First-principles data

Mo₆GaSi (Pm-3), substitutional In impurity at the Si site, substituted fraction x = 1/4 by MACE-MPA-0 (machine-learned potential) => ΔE_sub 1.85 eV